Calculated properties

- Cs2Ba2SrO4 in C2/m: r²SCAN+rVV10 net magnetic moment 0.00 μB per atom
- Co2Sn3 in C2/c: r²SCAN bulk modulus 91 GPa
- (1 0 3)-oriented Y2HfS5 surface in Pnma: r²SCAN+rVV10 surface energy 0.89 J/m²
- Rh4Be3 in I4/mmm: DFT-LDA density 9.80 g/cm³, states at Fermi level 0.71 per eV per atom
- ZnV2O4 in I4_1/a: r²SCAN+U free energy of adsorbed OH -0.61 eV, overpotential of oxygen evolution 1.23 V, free energy of the step from OH to O 0.80 eV
- Ta17S2 in I4/mmm: r²SCAN+rVV10 net magnetic moment 0.00 μB per atom
- CaMnSiO5 in C2/c, neutral vacancy on the oxygen sublattice (V_O): PBE0 change of the net moment by a vacancy 0.00 μB
- InAl3N4 in Pmn2_1: HSE net magnetic moment 0.00 μB per atom
- Dy4HgS2 in Cmcm: HSE (remark: 4f levels left out) calculated band gap 0.00 eV
- luzonite-type Ga3AlAs4: an optimally tuned hybrid (PBE-based) tuned share of exact exchange at short range 26.7 %, spread of the Wannier function that it's tuned on 3.49 Å²
- LaBe3H9 in C222_1: r²SCAN net magnetic moment 0.00 μB per atom
- CoNiBeSi in F-43m: BEEF-vdW (remark: the magnetic order is undecided) largest atomic moment 0.60 μB, magnetisation 0.24 T, size of the spin polarisation at Fermi level 20 %, lead of parallel spins over the best other order 14 meV per magnetic atom
- LiGa2AsS2 in I-4m2: G0W0 with spin-orbit coupling calculated band gap 2.41 eV
- Ra3Ge2Si2Se in Pnma: r²SCAN+rVV10 density 5.90 g/cm³, energy above competing phases 33 meV/atom, cohesive energy 4.08 eV/atom
- copper(II) telluride in R3m: RPBE (remark: on (0001)) potential of zero charge in RPBE 0.37 V, double layer's capacitance in RPBE 13.9 μF/cm²
- TlAg13In7Ga7O28 in P3: HSEsol calculated band gap with spin-orbit coupling 1.67 eV, density 7.57 g/cm³, energy above competing phases 73 meV/atom